When the (1 1 0) surface of AlCoMnSi (F-43m) (7.9 Å thick) is calculated with GGA-PBEsol (remark: doubtful), the electronic DOS in a window of about ±0.2 eV centered on the Fermi energy is 1.163 states/eV per atom.

We ran r²SCAN on the (0 0 1) surface of Cu3Ni2 (C2/m) (4.0 Å thick) (remark: doubtful) and found that its electronic DOS in a window of about ±0.2 eV centered on the Fermi energy is 0.930 states/eV per atom and its spin polarisation in the vicinity of the Fermi level is -65.43 %.

When the (1 0 0) surface of Al4CuRu (I422) (12.0 Å thick) is calculated with vdW-DF-C09, the electronic DOS in a window of about ±0.2 eV centered on the Fermi energy is 0.506 states/eV per atom.

We ran GGA-PBEsol on the (11-20) surface of AlTiO3 (R3c) (5.0 Å thick) and found that its electronic DOS in a window of about ±0.2 eV centered on the Fermi energy is 0.285 states/eV per atom, its spin polarisation in the vicinity of the Fermi level is 99.58 % and its highest spin magnetic moment among all atomic sites is 0.725 Bohr magnetons.

We ran GGA-PBE on a (001)-cut slab of VB (≈9-Å-thick layer) and found that its electronic DOS in a window of about ±0.2 eV centered on the Fermi energy is 0.467 states/eV per atom.

We ran DFT-LDA on Pd2Co2Fe (C2/m) and found that its electronic DOS in a window of about ±0.2 eV centered on the Fermi energy is 0.997 states/eV per atom, its spin polarisation in the vicinity of the Fermi level is -69.61 % and its highest spin magnetic moment among all atomic sites is 2.847 Bohr magnetons.

We ran GGA-PBE on the (0 1 0) surface of AgMo (P21/m) (12.3 Å thick) and found that its electronic DOS in a window of about ±0.2 eV centered on the Fermi energy is 0.712 states/eV per atom.

We ran GGA-PBE on the (0 1 0) surface of TiSi (Cmmm) (12.5 Å thick) and found that its electronic DOS in a window of about ±0.2 eV centered on the Fermi energy is 0.687 states/eV per atom.